{"compound": "AlCNi3", "space_group": "Pm-3m, cubic", "system": "biaxially strained by -0.75% in the (001) plane", "method": "DFT-PBEsol", "DOS within ~0.2 eV of E_F [states/eV per atom]": 0.401, "ΔE vs. the undeformed cell [meV atom⁻¹]": 1.739, "mean biaxial stress (tension positive) [GPa]": -3.618}
{"compound": "RuGe", "space_group": "P63/mmc, hexagonal", "system": "NiAs-type input structure", "method": "SCAN", "DOS within ~0.2 eV of E_F [states/eV per atom]": 0.509}
{"compound": "WAg", "space_group": "Cmmm", "method": "optB88-vdW", "remark": "doubtful", "DOS within ~0.2 eV of E_F [states/eV per atom]": 0.657, "average electron speed at the Fermi level [10⁵ m/s]": 5.717}
{"compound": "Si2CGe", "space_group": "R3m, rhombohedral", "system": "-0.75% uniaxial strain parallel to [11-20]", "method": "DFT-PBE", "DOS within ~0.2 eV of E_F [states/eV per atom]": 0.218, "ΔE vs. the undeformed cell [meV atom⁻¹]": 0.218, "uniaxial stress (tension positive) [GPa]": -0.370}
{"compound": "SrTaP2Br", "space_group": "Ima2", "method": "LAK", "DOS within ~0.2 eV of E_F [states/eV per atom]": 0.208}
{"compound": "YAgSi", "space_group": "P-62m, hexagonal", "method": "PW91", "remark": "doubtful", "DOS within ~0.2 eV of E_F [states/eV per atom]": 0.160}
{"compound": "CuZnH2", "space_group": "P4/mmm, tetragonal", "method": "DFT (r2SCAN)", "DOS within ~0.2 eV of E_F [states/eV per atom]": 0.217, "average electron speed at the Fermi level [10⁵ m/s]": 9.232}
{"compound": "Al2PN", "space_group": "P-4m2, tetragonal", "method": "RPBE", "remark": "doubtful", "DOS within ~0.2 eV of E_F [states/eV per atom]": 0.073}
{"compound": "tetragonal WSi2", "space_group": "I4/mmm", "method": "DFT (LDA)", "DOS within ~0.2 eV of E_F [states/eV per atom]": 0.081, "shear modulus (VRH average) [GPa]": 204.8, "Young's modulus (Voigt–Reuss–Hill average) [GPa]": 479.8, "relative energy E_rel (reference: P6222 structure) [meV atom⁻¹]": -67.73, "measured": "shear modulus = 204 GPa, Young's modulus = 468 GPa"}
{"compound": "TaTi3Si4", "space_group": "Pmmm, orthorhombic", "system": "pressure: 1.5 GPa", "method": "RPBE", "DOS within ~0.2 eV of E_F [states/eV per atom]": 0.591}
{"compound": "CdSiAs2", "space_group": "P3m1", "system": "at 1 GPa", "method": "DFT (LDA)", "DOS within ~0.2 eV of E_F [states/eV per atom]": 0.370, "average electron speed at the Fermi level [10⁵ m/s]": 4.155}
{"compound": "Au3Cu3Sn2", "space_group": "Amm2", "system": "+1.5% uniaxial strain along [100]", "method": "DFT (LDA)", "DOS within ~0.2 eV of E_F [states/eV per atom]": 0.265}
{"compound": "AuSbTe2", "space_group": "R3m", "system": "-4.5% biaxial strain in the (11-20) plane, other dimensions held", "method": "DFT-PBE", "DOS within ~0.2 eV of E_F [states/eV per atom]": 0.540, "mean biaxial stress (tension positive) [GPa]": -7.550}
{"compound": "IrPtNi2Si4", "space_group": "Pm, monoclinic", "system": "biaxially strained by +2.4% in the (100) plane", "method": "DFT-PBEsol", "DOS within ~0.2 eV of E_F [states/eV per atom]": 0.339, "ΔE vs. the undeformed cell [meV atom⁻¹]": 15.68, "mean biaxial stress (tension positive) [GPa]": 7.189}
{"compound": "ScNbNi2", "space_group": "Pm, monoclinic", "system": "+1.2% uniaxial strain parallel to [100]", "method": "DFT-PBE", "DOS within ~0.2 eV of E_F [states/eV per atom]": 0.750, "average electron speed at the Fermi level [10⁵ m/s]": 2.028}
{"compound": "Ag3Zn", "space_group": "Pm-3m, cubic", "method": "BLYP", "remark": "doubtful", "DOS within ~0.2 eV of E_F [states/eV per atom]": 0.305}